Simulation summary

| formula | symmetry | case | theory | remark | result |
|---|---|---|---|---|---|
| ordered Mg0.25Cd0.75S | P-43m, cubic | - | PBE | - | cell length a 5.870 Å |
| ordered Ge2.5Si0.5C | R3m, rhombohedral | - | PBEsol | - | DOS within ~0.4 eV of EF 0.131 states/eV per atom |
| InS | - | I substituting for S in a sheet, 1 in 18 | PET-OMat-S (machine-learned potential) | - | substitution energy 0.58 eV |
| MgZnSiO4 | Imma, orthorhombic | neutral O-site vacancy (V_O) (next to 1 Mg, 1 Si and 2 Zn), 28-atom cell | HSEsol | - | theoretical width of the largest electronic gap close to EF 2.381 eV; theoretical occupied-unoccupied gap 2.381 eV |
| BaPd2PAs | Cm | - | PBEsol | - | theoretical Eg 0.00 eV |
| SnGeSe2 | P21/m | sheet, 1 layer | SCAN | - | theoretical Eg 0.95 eV |
| Sc4CdPb | P-6m2, hexagonal | (11-20) facet, 5.0 Å film | PBEsol | - | DOS within ~0.2 eV of EF 1.886 states/eV per atom |
| BeCd2 | C2/c | - | PBEsol | - | DOS within ~0.4 eV of EF 0.266 states/eV per atom; free-carrier plasma energy averaged over all directions 7.248 eV; bulk resistivity × MFP, directional mean 11.24 10⁻¹⁶ Ω m² |
| Cd2MnS3 | Imm2, orthorhombic | (010) facet, 18.1 Å film | PBE+U | doubtful: it includes the strain energy of another functional's geometry | surface energy γ 0.37 J/m2 |
| PtSSe | P3m1 | sheet, 2 layers | rev-vdW-DF2 | - | average nearest-neighbor distance 2.455 Å; vertical distance between the top and bottom atoms 7.616 Å; average layer spacing d_avg 5.052 Å |
| SnGe3C4 | Pm | Li substituting for Ge (site 1 of 3), 1 in 12 | PBE+D3(BJ) | doubtful: it includes the strain energy of another functional's geometry | substitution energy 0.77 eV |
| Sn2SiGe3 | P3m1, trigonal | In on the Sn site (In_Sn) (next to 3 Ge and 1 Sn), 1 in 12 | PBE | - | cell length a 4.206 Å; unit-cell edge length c 21.23 Å; average nearest-neighbor distance at the 4-coordinate dopant site 2.657 Å; relative change in volume per atom -0.328 % |
| GaAlN2 | Cm | - | HSE06@PBE | - | theoretical width of the largest electronic gap close to EF 4.054 eV; theoretical occupied-unoccupied gap 4.054 eV |
| HfSn3O8 | Cmmm | neutral Hf-on-Sn antisite (site 2 of 2), 24-atom cell | HSEsol | - | theoretical width of the largest electronic gap close to EF 3.554 eV; theoretical occupied-unoccupied gap 3.554 eV |
| Fe3NiP2 | Pmn21, orthorhombic | (100) facet, 3.5 Å film | r2SCAN | - | DOS within ~0.2 eV of EF 0.819 states/eV per atom; spin polarization near EF -18.32 %; maximum spin magnetic moment on a single atom 2.627 μ_B |
| BaSrScTaO6 | F-43m | Pb substituting for Sc, 1 in 4 | revTPSS | doubtful | cell spin magnetic moment 0.407 μ_B; maximum spin magnetic moment on a single atom 0.143 μ_B |